Relaxed structures from a DFT study of interstitial C near the interface of amorphous Al2O3 on amorphous InGaZn4O7

They can include metastable forms and reference structures, such as a clean host or a free molecule. Learned potentials proposed many of the starting structures, and made any amorphous part.

A periodic cell (Al52CGa11In11O155Zn44), relaxed in r2SCAN:
274
Lattice="11 0 0 0 11 0 0 0 25.5228" pbc="T T T"
O 5.495 3.91 0.136
Zn 3.557 4.394 0.073
O 8.56 7.759 0.141
Zn 0.563 1.308 0.341
Al 10.662 4.596 0.391
Zn 5.075 8.626 0.38
Ga 6.607 0.489 0.511
Zn 2.189 7.054 0.465
Zn 10.488 7.915 0.527
O 6.971 9.718 0.563
In 7.535 5.789 0.69
O 3.195 8.889 0.755
Zn 8.585 2.27 1.445
O 2.964 5.613 1.417
O 5.974 7.195 1.39
O 3.919 1.909 1.634
O 10.375 1.538 1.853
O 7.727 3.956 2.04
O 6.826 1.36 2.094
O 0.877 7.622 2.079
In 7.726 8.433 2.138
O 10.833 4.49 2.163
In 5.674 3.205 2.305
Zn 4.444 6.515 2.401
O 8.619 6.552 2.496
Zn 1.355 5.681 2.631
Zn 2.373 8.948 2.68
O 1.677 10.739 2.776
Zn 10.74 10.88 2.864
Ga 3.034 0.984 3.021
O 9.535 9.334 2.963
Zn 0.308 2.769 3.196
O 4.846 4.881 3.338
In 8.925 4.807 3.636
Zn 10.535 7.712 3.581
O 3.784 7.925 3.612
O 6.943 9.59 3.651
Zn 6.32 0.618 3.845
O 2.151 2.448 3.785
O 4.389 10.99 3.768
O 5.471 2.491 4.399
Zn 5.239 8.988 4.448
O 1.936 5.483 4.484
Ga 8.645 10.009 4.624
O 10.162 3.342 4.716
In 3.398 3.851 4.732
O 10.292 0.15 4.812
Zn 5.733 5.781 4.837
O 0.961 8.426 4.852
O 9.947 6.342 5.006
Zn 2.616 7.301 5.101
O 7.673 0.449 5.344
O 7.558 5.036 5.272
Zn 0.957 10.334 5.437
Zn 4.334 0.635 5.635
O 6.363 7.424 5.558
In 0.349 4.812 5.788
Zn 9.442 1.623 5.875
Ga 8.14 6.874 5.908
O 8.927 8.668 5.861
O 4.682 4.684 6.113
O 2.495 0.299 6.165
In 6.471 3.273 6.18
O 5.022 9.808 6.213
In 10.778 7.952 6.622
O 1.903 3.603 6.672
O 3.316 7.733 6.843
Zn 6.645 10.824 6.903
Zn 1.553 1.694 7.007
O 5.432 1.488 7.051
O 8.22 2.483 7.138
Zn 5.403 8.161 7.226
Zn 2.985 9.649 7.332
O 0.836 9.545 7.424
O 0.615 6.189 7.463
O 10.746 1.494 7.583
O 8.738 6.854 7.739
Zn 4.713 5.142 7.988
O 6.272 4.044 8.242
Zn 2.387 6.828 8.236
O 6.776 9.628 8.419
Zn 9.726 2.891 8.496
Ga 2.015 3.861 8.534
Zn 4.248 1.208 8.552
O 5.627 6.782 8.552
Zn 0.079 10.857 8.625
Zn 7.008 2.322 8.754
Zn 7.331 5.63 8.833
Zn 10.286 5.722 8.934
O 3.897 10.324 8.944
O 2.616 2.159 8.966
In 8.372 8.502 9.108
O 3.158 5.142 9.167
O 8.832 4.484 9.353
O 0.447 4.002 9.459
O 9.565 10.119 9.715
O 5.697 1.399 9.933
O 2.416 7.735 9.891
O 8.601 2.033 10.038
Zn 5.731 10.245 10.055
O 10.466 7.129 10.273
O 1.185 10.977 10.262
O 7.555 7.104 10.446
Zn 5.553 7.325 10.393
In 2.876 9.634 10.678
Ga 8.604 0.377 10.804
In 2.131 1.72 10.997
Ga 8.455 3.673 11.064
Ga 1.11 7.261 11.053
Zn 3.499 5.143 11.173
O 6.63 3.9 11.341
O 4.794 8.879 11.283
O 7.202 10.39 11.348
Ga 5.428 2.483 11.36
Zn 0.44 4.395 11.386
Zn 10.831 9.984 11.393
O 3.752 3.229 11.684
Zn 9.018 6.932 11.717
O 3.425 0.325 11.882
O 9.635 4.918 11.866
O 4.951 6.167 11.945
O 1.731 5.777 12.073
O 1.196 8.798 12.073
O 9.792 0.381 12.219
O 0.738 2.667 12.262
Zn 6.497 5.328 12.705
O 8.445 2.593 12.796
O 9.39 8.566 12.765
Zn 4.754 7.855 12.978
Zn 7.788 9.599 12.982
O 5.622 1.608 13.108
Ga 10.164 1.958 13.155
Al 4.125 0.532 13.449
O 8.003 6.175 13.634
Zn 0.053 8.524 13.697
Zn 9.674 5.226 13.798
Zn 4.233 3.308 13.864
O 3.03 7.519 13.902
Ga 7.08 2.459 13.989
Al 2.011 6.064 13.976
Zn 1.571 2.608 14.188
O 6.352 8.304 14.165
O 6.144 4.088 14.271
O 2.639 4.409 14.267
O 0.246 6.587 14.286
O 3.224 1.639 14.4
O 4.266 9.984 14.385
O 0.158 1.215 14.488
O 10.311 3.606 14.497
O 7.241 10.639 14.577
Al 7.614 7.281 14.948
O 1.261 9.587 14.879
Al 2.894 8.909 14.953
Al 5.86 9.745 15.251
O 7.81 1.899 15.623
Al 0.37 10.939 15.584
Al 8.176 0.195 15.918
O 9.107 7.651 15.896
Al 5.868 4.816 15.962
O 4.333 5.712 15.967
O 9.704 10.337 15.965
O 4.548 3.28 16.079
Al 2.955 4.424 16.125
O 1.875 6.024 16.096
Al 0.202 6.626 16.107
Al 10.628 3.611 16.189
O 6.785 6.434 16.245
O 1.404 3.224 16.282
O 5.376 0.187 16.577
O 3.224 8.421 16.612
O 10.141 5.298 16.678
O 6.628 9.049 16.752
O 7.415 4.196 16.869
Al 4.768 1.809 16.98
Al 9.734 8.875 16.955
O 0.864 0.501 17.11
O 0.347 8.155 17.103
Al 7.805 2.523 17.302
Al 3.469 6.517 17.333
O 9.703 2.679 17.443
Al 1.617 1.964 17.526
Al 8.512 5.432 17.512
O 7.855 0.362 17.757
Al 6.422 7.527 17.781
Al 1.945 8.658 17.842
O 3.289 1.538 17.929
O 3.146 4.679 17.934
Al 6.138 10.371 18.01
O 6.11 2.417 18.071
O 4.986 6.651 18.395
O 7.748 6.625 18.59
O 2.408 7.177 18.623
O 9.406 9.38 18.638
O 1.111 2.97 18.895
O 2.296 10.042 18.857
O 5.909 8.915 19.038
O 9.161 4.602 19.074
Al 10.269 3.195 19.164
Al 8.982 0.063 19.255
Al 3.367 0.398 19.293
O 5.147 0.28 19.399
Al 2.496 4.223 19.461
Al 5.676 3.144 19.605
O 8.659 1.994 19.651
O 6.382 4.719 19.962
Al 5.149 5.97 20.009
Al 9.989 8.462 20.037
O 1.107 5.291 20.063
O 0.72 8.435 20.099
O 10.639 0.285 20.161
O 4.014 2.97 20.193
Al 8.157 5.597 20.168
Al 1.997 6.98 20.321
Al 1.176 10.163 20.383
O 9.355 6.952 20.464
Al 4.998 8.64 20.534
O 7.777 10.657 20.508
C 7.982 2.618 20.581
O 3.552 5.529 20.6
O 6.699 2.086 20.702
O 2.374 0.486 20.773
Al 6.179 0.298 20.921
O 10.651 3.018 20.94
O 3.272 8.332 20.963
O 5.829 7.165 21.138
Al 0.59 4.397 21.46
O 9.559 9.171 21.615
O 5.278 9.954 21.638
Al 10.791 1.402 21.673
Al 3.815 2.804 21.982
O 2.228 3.744 22.027
O 8.36 5.553 22.035
O 1.822 6.626 22.124
Al 9.033 7.284 22.189
Al 8.421 10.427 22.199
O 0.884 10.156 22.317
O 9.233 1.107 22.459
Al 3.303 5.412 22.528
Al 2.341 0.338 22.587
O 4.025 1.172 22.592
Al 2.963 8.097 22.748
O 6.806 0.396 22.812
O 4.713 4.132 22.765
O 1.087 1.67 22.924
O 7.628 7.987 22.949
O 10.798 4.767 22.989
O 4.213 6.874 23.129
Al 5.983 7.239 23.053
O 10.445 7.49 23.253
O 7.525 3.361 23.406
Al 8.923 4.569 23.354
Al 10.61 9.309 23.389
O 3.236 9.875 23.427
Al 5.053 10.544 23.36
Al 7.913 1.649 23.542
Al 0.827 6.378 23.701
Al 1.583 3.303 23.844
O 8.935 9.962 23.867
Al 6.02 4.232 23.991
O 2.26 5.098 24.056
O 5.745 8.89 24.061
O 6.54 5.895 24.151
O 1.94 7.881 24.213
O 3.095 2.763 24.598
Al 7.693 8.882 24.564
O 5.047 0.452 24.992
Al 2.102 9.597 25.016
O 9.07 4.725 25.117
O 0.285 9.54 25.072
O 8.001 1.417 25.248
O 0.432 3.167 25.198
O 2.171 0.382 25.33
O 0.327 6.158 25.433
Al 3.622 1.39 25.511

A periodic cell (Al52CGa11In11O155Zn44, charge +1, net moment 1 μB), relaxed in r2SCAN:
274
Lattice="11 0 0 0 11 0 0 0 25.5228" pbc="T T T"
O 5.348 3.708 0.12
Zn 3.418 4.41 0.105
O 8.614 7.791 0.246
Zn 2.26 7.038 0.39
Zn 5.174 8.636 0.375
Ga 6.645 0.516 0.519
Al 10.752 4.696 0.462
Zn 10.528 7.926 0.617
O 7.018 9.736 0.563
Zn 0.641 0.499 0.679
In 7.555 5.843 0.728
O 3.295 8.844 0.763
Zn 8.63 2.297 1.518
O 2.993 5.671 1.45
O 6.032 7.235 1.496
O 3.954 1.863 1.656
O 10.434 1.508 1.849
O 6.861 1.362 2.126
O 7.706 3.99 2.078
O 0.042 4.445 2.147
O 0.875 7.65 2.128
In 7.751 8.47 2.18
In 5.654 3.19 2.295
Zn 4.471 6.547 2.44
O 1.621 10.782 2.54
O 8.724 6.581 2.581
Zn 2.377 8.964 2.629
Zn 1.421 5.765 2.679
Ga 3.026 0.971 2.989
O 9.517 9.377 3.034
Zn 10.709 10.926 3.062
Zn 0.342 2.76 3.187
O 4.831 4.878 3.344
Zn 10.473 7.693 3.619
O 3.733 7.937 3.631
In 8.87 4.809 3.711
O 6.898 9.6 3.674
O 2.154 2.397 3.82
O 4.314 10.956 3.796
Zn 6.259 0.619 3.858
O 5.445 2.489 4.388
O 1.951 5.476 4.518
Zn 5.213 8.957 4.471
O 10.161 3.346 4.691
In 3.396 3.818 4.73
Ga 8.569 10.004 4.674
O 10.254 0.139 4.932
Zn 5.69 5.756 4.871
O 0.885 8.399 4.907
O 9.927 6.293 5.082
Zn 2.57 7.328 5.124
O 7.514 5.026 5.329
O 7.624 0.458 5.37
O 6.316 7.404 5.571
Zn 0.858 10.259 5.603
Zn 4.252 0.561 5.665
In 0.353 4.793 5.782
O 8.883 8.63 5.842
Zn 9.405 1.615 5.944
Ga 8.082 6.863 5.956
O 4.644 4.648 6.13
O 2.424 0.228 6.218
In 6.421 3.231 6.209
O 5.003 9.782 6.223
O 1.861 3.569 6.663
In 10.694 7.875 6.686
O 3.279 7.724 6.862
Zn 6.593 10.827 6.931
O 5.356 1.47 7.022
Zn 1.546 1.661 7.07
O 8.19 2.484 7.166
Zn 5.383 8.168 7.266
Zn 2.936 9.606 7.403
O 0.595 6.124 7.474
O 0.751 9.467 7.498
O 10.72 1.477 7.607
O 8.751 6.893 7.759
Zn 4.683 5.123 8.006
O 6.238 4.03 8.247
Zn 2.353 6.801 8.246
O 6.736 9.596 8.412
Ga 1.984 3.853 8.527
O 5.611 6.756 8.544
Zn 4.248 1.209 8.583
Zn 9.734 2.869 8.557
Zn 0.05 10.846 8.667
Zn 7.026 2.361 8.814
O 2.584 2.141 8.919
Zn 7.298 5.613 8.879
Zn 10.255 5.704 8.976
O 3.868 10.325 8.952
O 3.121 5.129 9.158
In 8.334 8.515 9.176
O 8.797 4.465 9.347
O 0.407 3.984 9.433
O 9.522 10.137 9.708
O 5.711 1.393 9.928
O 2.378 7.734 9.873
O 8.592 2.038 10.084
Zn 5.69 10.231 10.07
O 10.442 7.153 10.248
O 1.166 10.973 10.273
O 7.525 7.071 10.44
Zn 5.517 7.287 10.393
In 2.846 9.617 10.698
Ga 8.568 0.371 10.831
In 2.15 1.705 10.982
Ga 8.443 3.68 11.106
Ga 1.081 7.268 11.055
Zn 3.47 5.113 11.203
O 6.618 3.902 11.333
O 4.766 8.846 11.252
O 7.189 10.329 11.322
Ga 5.428 2.474 11.372
Zn 0.426 4.396 11.382
Zn 10.789 9.986 11.42
O 3.734 3.198 11.591
Zn 8.993 6.939 11.722
O 3.489 0.328 11.81
O 9.623 4.947 11.829
O 4.937 6.133 11.933
O 1.708 5.771 12.045
O 1.191 8.811 12.055
O 9.764 0.407 12.219
O 0.736 2.66 12.168
Zn 6.473 5.306 12.736
O 9.397 8.623 12.656
O 8.464 2.654 12.868
Zn 4.729 7.83 12.959
Zn 7.74 9.554 12.994
O 5.654 1.607 13.103
Ga 10.188 1.985 13.126
Al 4.135 0.54 13.403
O 7.993 6.203 13.602
Zn 0.007 8.574 13.691
Zn 9.67 5.28 13.774
Zn 4.284 3.288 13.937
O 3.006 7.525 13.852
Al 2.006 6.067 13.98
Ga 7.105 2.428 14.073
Zn 1.587 2.676 14.136
O 6.315 8.278 14.102
O 2.714 4.432 14.225
O 0.232 6.654 14.222
O 3.218 1.662 14.306
O 6.162 4.065 14.299
O 4.227 9.978 14.291
O 0.209 1.259 14.422
O 10.531 3.727 14.363
O 7.201 10.595 14.573
O 1.238 9.626 14.827
Al 7.56 7.288 14.941
Al 2.858 8.927 14.887
Al 5.773 9.73 15.214
Al 0.369 -0.001 15.543
O 7.793 1.871 15.714
O 9.016 7.816 15.801
Al 8.135 0.166 15.911
O 9.718 10.406 15.925
Al 5.876 4.733 16.018
O 4.375 5.705 15.991
O 1.857 6.021 15.998
Al 0.207 6.678 16.036
O 4.56 3.248 16.124
Al 10.744 3.758 16.078
Al 2.979 4.425 16.125
O 1.484 3.265 16.254
O 6.909 6.321 16.268
O 5.302 0.136 16.509
O 3.195 8.434 16.538
O 10.082 5.409 16.551
O 6.328 8.88 16.674
Al 9.712 8.94 16.915
Al 4.779 1.752 17.023
O 7.35 4.104 16.954
O 0.312 8.173 17.022
O 0.872 0.531 17.066
O 9.836 2.837 17.198
Al 3.482 6.519 17.342
Al 8.451 5.416 17.394
Al 1.582 2.002 17.517
Al 7.942 2.493 17.477
Al 1.904 8.659 17.732
O 7.744 10.997 17.662
Al 6.426 7.492 17.794
O 3.249 1.508 17.917
O 3.088 4.732 17.923
Al 6.077 10.248 17.926
O 6.114 2.269 18.143
O 4.985 6.659 18.41
O 7.837 6.668 18.564
O 2.387 7.224 18.567
O 9.408 9.304 18.632
O 2.123 9.991 18.813
O 1.049 2.951 18.915
O 8.773 1.87 19.047
Al 10.141 3.072 19.043
O 9.079 4.55 19.004
O 6.075 8.852 19.08
Al 8.956 0.096 19.162
Al 3.262 0.285 19.207
O 5.031 0.095 19.287
Al 2.439 4.211 19.455
Al 5.625 3.101 19.586
O 6.316 4.714 19.854
O 1.055 5.376 19.956
Al 8.026 5.535 20.013
Al 5.091 5.983 20.029
Al 9.835 8.228 19.967
O 3.864 3.103 20.095
O 10.662 0.226 20.181
O 0.582 8.323 20.155
Al 1.974 6.996 20.263
Al 1.094 10.069 20.385
Al 5.08 8.674 20.535
O 7.75 10.866 20.47
O 3.484 5.602 20.587
Al 6.103 0.382 20.749
O 9.215 6.69 20.737
O 2.411 0.342 20.765
O 10.467 3.07 20.926
O 3.328 8.379 20.893
O 5.917 2.119 21.058
O 5.86 7.151 21.171
Al 0.417 4.512 21.308
Al 10.819 1.434 21.548
O 9.29 9.043 21.453
O 5.382 10.016 21.628
Al 4.305 2.624 21.787
O 7.691 4.86 21.948
O 1.974 3.918 21.985
O 1.808 6.748 22.093
Al 8.417 10.442 22.08
Al 9.169 7.457 22.321
O 0.92 10.076 22.384
O 9.433 0.906 22.498
Al 3.166 5.382 22.451
Al 2.369 0.321 22.555
O 3.978 1.182 22.737
O 10.612 5.24 22.734
Al 2.983 8.115 22.665
O 1.126 1.649 22.808
C 7.369 4.037 22.807
O 4.524 4.102 22.772
O 6.936 0.345 22.956
O 8.399 3.166 23.125
O 4.175 6.85 23.084
Al 5.938 7.196 23.105
O 7.709 7.579 23.185
Al 5.146 10.591 23.342
O 10.532 7.723 23.37
O 3.344 9.836 23.389
Al 8.182 1.409 23.615
Al 10.707 9.474 23.571
Al 1.628 3.246 23.662
Al 0.852 6.492 23.651
Al 9.737 4.165 23.783
O 8.941 9.878 23.817
Al 5.741 4.323 24.049
O 5.846 8.873 24.029
O 2.217 5.162 24.054
O 1.974 7.944 24.214
O 6.252 5.937 24.422
Al 7.72 8.814 24.578
O 0.103 3.451 24.665
O 2.853 2.79 24.809
O 5.104 0.465 25.011
Al 2.307 9.575 24.962
O 0.386 9.682 25.245
O 2.319 0.321 25.278
O 8.051 1.51 25.312
O 9.094 4.771 25.29
O 0.348 6.239 25.421
Al 3.674 1.433 25.488

A periodic cell (Al52CGa11In11O155Zn44, charge +1, net moment 1 μB), relaxed in r2SCAN:
274
Lattice="11 0 0 0 11 0 0 0 25.5228" pbc="T T T"
Al 3.602 1.381 0.042
Zn 3.511 4.382 0.062
O 5.447 3.883 0.194
O 8.555 7.756 0.192
Zn 0.531 1.311 0.291
Al 10.679 4.6 0.406
Zn 2.223 7.028 0.431
Zn 5.079 8.63 0.396
Ga 6.619 0.488 0.533
Zn 10.503 7.908 0.48
O 6.96 9.715 0.598
In 7.55 5.818 0.694
O 3.196 8.869 0.792
O 2.964 5.608 1.438
O 5.99 7.192 1.437
Zn 8.591 2.284 1.456
O 3.907 1.903 1.695
O 10.397 1.558 1.884
O 6.829 1.372 2.124
O 7.743 3.974 2.07
O 0.865 7.617 2.103
In 7.731 8.449 2.145
O 10.839 4.491 2.188
In 5.671 3.205 2.297
Zn 4.442 6.514 2.396
Zn 1.352 5.711 2.619
O 8.661 6.588 2.569
Zn 2.359 8.924 2.663
Zn 10.721 10.888 2.848
O 9.528 9.36 2.967
O 1.663 10.7 2.997
Ga 3.03 0.967 3.06
Zn 0.322 2.778 3.204
O 4.847 4.884 3.345
Zn 10.483 7.696 3.563
O 3.782 7.913 3.625
In 8.933 4.816 3.656
O 6.936 9.591 3.664
O 2.151 2.444 3.823
O 4.39 10.991 3.808
Zn 6.3 0.624 3.862
O 5.47 2.514 4.396
O 1.948 5.47 4.47
Zn 5.249 8.958 4.453
Ga 8.633 10.019 4.617
O 10.189 3.364 4.736
In 3.416 3.845 4.708
O 10.276 0.16 4.819
Zn 5.728 5.76 4.85
O 0.921 8.377 4.863
O 9.953 6.302 5.042
Zn 2.603 7.306 5.094
O 7.556 5.02 5.286
Zn 0.978 10.309 5.329
O 7.66 0.449 5.356
O 6.352 7.395 5.572
Zn 4.307 0.554 5.684
In 0.374 4.823 5.768
O 8.923 8.638 5.798
Zn 9.44 1.586 5.921
Ga 8.125 6.866 5.921
O 4.654 4.666 6.117
O 2.46 0.261 6.177
In 6.457 3.245 6.19
O 5.047 9.773 6.211
In 10.744 7.936 6.627
O 1.858 3.59 6.662
O 3.283 7.73 6.839
Zn 6.642 10.81 6.915
O 5.408 1.47 7.035
Zn 1.551 1.664 7.029
O 8.215 2.475 7.146
Zn 5.383 8.166 7.254
O 0.599 6.162 7.44
O 0.787 9.527 7.416
Zn 2.885 9.614 7.385
O 10.736 1.496 7.59
O 8.769 6.899 7.734
Zn 4.704 5.125 7.996
O 6.268 4.04 8.222
Zn 2.374 6.799 8.227
O 6.77 9.607 8.416
Zn 9.734 2.874 8.539
Ga 2.002 3.846 8.524
O 5.622 6.763 8.537
Zn 4.262 1.192 8.572
Zn 0.078 10.85 8.631
Zn 7.026 2.351 8.788
O 2.598 2.134 8.902
Zn 7.321 5.625 8.856
O 3.877 10.309 8.921
Zn 10.268 5.725 8.952
O 3.139 5.131 9.143
In 8.365 8.513 9.162
O 8.817 4.474 9.335
O 0.422 4.011 9.416
O 9.548 10.143 9.682
O 2.374 7.74 9.848
O 5.72 1.392 9.925
O 8.596 2.044 10.068
Zn 5.716 10.231 10.066
O 10.447 7.163 10.239
O 1.187 10.973 10.249
O 7.546 7.073 10.424
Zn 5.541 7.287 10.392
In 2.866 9.615 10.68
Ga 8.59 0.372 10.812
In 2.168 1.702 10.975
Ga 1.09 7.273 11.044
Ga 8.456 3.684 11.095
Zn 3.487 5.117 11.206
O 4.783 8.847 11.243
O 6.633 3.905 11.329
O 7.213 10.338 11.323
Ga 5.444 2.474 11.372
Zn 0.436 4.401 11.374
Zn 10.811 9.987 11.402
O 3.746 3.198 11.565
Zn 9.001 6.95 11.726
O 3.508 0.322 11.802
O 9.634 4.949 11.827
O 4.955 6.141 11.934
O 1.719 5.781 12.037
O 1.211 8.813 12.044
O 9.794 0.417 12.191
O 0.749 2.662 12.157
O 9.417 8.64 12.649
Zn 6.497 5.312 12.737
O 8.484 2.654 12.872
Zn 4.743 7.843 12.966
Zn 7.756 9.572 13.006
O 5.663 1.614 13.109
Ga 10.204 1.981 13.121
Al 4.141 0.532 13.404
O 8.02 6.227 13.595
Zn 0.027 8.582 13.687
Zn 9.688 5.29 13.778
Zn 4.304 3.283 13.944
O 3.026 7.531 13.873
Al 2.023 6.075 13.986
Ga 7.128 2.424 14.082
Zn 1.592 2.687 14.133
O 6.345 8.306 14.089
O 2.73 4.44 14.213
O 0.258 6.669 14.243
O 3.216 1.663 14.286
O 6.196 4.072 14.293
O 4.234 9.978 14.314
O 0.212 1.264 14.429
O 10.565 3.751 14.372
O 7.213 10.613 14.595
O 1.248 9.629 14.827
Al 7.583 7.307 14.946
Al 2.865 8.923 14.927
Al 5.788 9.734 15.228
Al 0.381 0 15.551
O 7.813 1.871 15.733
O 9.032 7.841 15.824
Al 8.135 0.161 15.956
Al 5.914 4.776 15.999
O 4.375 5.699 15.992
O 1.875 6.01 16.025
O 9.73 10.427 15.962
O 4.576 3.248 16.083
Al 10.785 3.794 16.088
Al 3.009 4.421 16.114
Al 0.238 6.704 16.063
O 1.517 3.265 16.248
O 6.85 6.365 16.223
O 5.296 0.137 16.533
O 10.125 5.435 16.59
O 3.184 8.412 16.581
O 6.32 8.885 16.693
O 7.406 4.15 16.94
Al 4.802 1.768 16.998
Al 9.738 8.954 16.951
O 0.931 0.52 17.064
O 0.344 8.196 17.056
O 9.871 2.884 17.209
Al 3.483 6.518 17.346
Al 1.625 1.998 17.504
Al 7.979 2.532 17.463
Al 8.533 5.393 17.499
O 7.717 10.971 17.699
Al 6.413 7.461 17.778
Al 1.928 8.657 17.826
O 3.297 1.549 17.93
O 3.146 4.695 17.931
Al 6.058 10.244 17.954
O 6.123 2.342 18.094
O 4.976 6.632 18.419
O 7.78 6.614 18.557
O 2.387 7.172 18.611
O 9.485 9.396 18.657
O 1.104 2.95 18.902
O 2.247 10.024 18.853
O 8.814 1.841 19.001
Al 10.185 3.059 19.062
O 9.136 4.553 19.072
O 5.978 8.852 19.092
Al 8.944 0.092 19.195
Al 3.326 0.368 19.258
O 5.092 0.168 19.37
Al 2.458 4.198 19.436
Al 5.601 3.232 19.491
O 6.376 4.757 19.94
Al 5.137 5.987 20.049
O 1.109 5.283 20.082
Al 8.159 5.61 20.13
O 0.715 8.394 20.142
Al 9.986 8.48 20.068
O 3.95 3.03 20.151
O 10.665 0.217 20.263
Al 1.99 6.969 20.326
Al 1.176 10.128 20.414
O 9.317 6.969 20.48
O 7.799 10.721 20.548
O 3.543 5.554 20.634
Al 5.014 8.628 20.558
O 2.401 0.447 20.777
Al 6.136 0.214 20.861
C 6.648 2.194 20.857
O 10.536 2.987 20.905
O 3.283 8.339 20.969
O 5.828 7.154 21.192
O 7.634 2.682 21.274
Al 0.528 4.332 21.414
Al 10.752 1.399 21.66
O 9.545 9.151 21.671
O 5.298 9.925 21.691
Al 3.798 2.803 21.938
O 2.195 3.719 22.039
O 8.376 5.494 22.035
O 1.823 6.644 22.145
Al 9.021 7.258 22.207
Al 8.443 10.465 22.233
O 0.971 10.038 22.366
Al 3.288 5.42 22.529
Al 2.358 0.314 22.569
O 9.293 1.079 22.59
O 4.019 1.191 22.612
Al 2.946 8.117 22.749
O 4.699 4.104 22.795
O 6.835 0.362 22.937
O 1.077 1.623 22.926
O 10.812 4.714 23
O 7.627 7.903 23.022
Al 5.963 7.223 23.092
O 4.193 6.879 23.166
O 10.431 7.449 23.292
Al 8.935 4.568 23.397
Al 10.614 9.279 23.386
Al 5.088 10.566 23.396
O 3.266 9.897 23.491
Al 7.944 1.638 23.605
O 7.542 3.367 23.596
Al 0.834 6.358 23.692
Al 1.552 3.283 23.818
O 8.943 9.918 23.904
Al 5.993 4.211 24.047
O 2.26 5.086 24.069
O 5.757 8.881 24.103
O 6.494 5.877 24.227
O 1.941 7.885 24.235
Al 7.687 8.868 24.575
O 3.023 2.734 24.665
O 5.043 0.466 25.049
Al 2.107 9.594 25.028
O 0.284 9.535 25.096
O 0.393 3.157 25.195
O 9.091 4.782 25.161
O 8.056 1.383 25.318
O 2.16 0.348 25.494
O 0.361 6.15 25.454
